First-principles data

(010) Hf2CN surface (Pmmn), 6.9 Å thick layer; DFT (PBE); electronic DOS in a window of about ±0.2 eV centered on the Fermi energy: 0.213 states/eV per atom